## tetragonal In₂AgPSe₂ (space group I-4m2, #119)
DFT-HSE06 results
computed widest gap near the Fermi level: 0.852 eV
computed gap between filled and empty levels: 0.852 eV

## tetragonal VLiN₂ (space group I-42d, #122), Hg_Li defect, 1 in 8
DFT-HSE06 results
remark: doubtful: the moment doesn't fit the electron count, so bands are partly filled on this k-mesh
computed widest gap near the Fermi level: 1.769 eV
computed gap between filled and empty levels: 0.000 eV
net spin moment of the cell: 0.750 μB
largest spin moment on one atom: 0.229 μB

## monoclinic Nb₂TaK₃O₉ (space group Pm, #6), Ba_K defect (site 3 of 3), 1 in 6
DFT-HSE06 results
computed widest gap near the Fermi level: 2.637 eV
computed gap between filled and empty levels: 0.000 eV

## γ-trigermanium tetranitride (space group Fd-3m, #227), Ta_Ge defect (4-fold site), 1 in 12
DFT-PBEsol results
computed widest gap near the Fermi level: 1.817 eV
computed gap between filled and empty levels: 0.000 eV

## tetragonal Cd₄BeS₅ (space group I-4, #82), P_S defect (next to 4 Cd), 1 in 15
DFT-PBEsol results
remark: doubtful: the moment doesn't fit the electron count, so bands are partly filled on this k-mesh
computed widest gap near the Fermi level: 1.291 eV
computed gap between filled and empty levels: 0.000 eV

## monoclinic Ga₄TeSe₃ (space group P2₁/m, #11)
HSE06+D3(BJ) results
computed widest gap near the Fermi level: 1.579 eV
computed gap between filled and empty levels: 1.579 eV

## Ba2BiSbO6 (space group R-3), Sr substituting for Ba, 1 in 8
DSH results
computed widest gap near the Fermi level: 3.598 eV
computed gap between filled and empty levels: 3.598 eV

## monoclinic CsTe₄ (space group P2₁/c, #14), Cl_Te defect (site 3 of 4), 1 in 32
DFT-HSE06 results
computed widest gap near the Fermi level: 0.921 eV
computed gap between filled and empty levels: 0.000 eV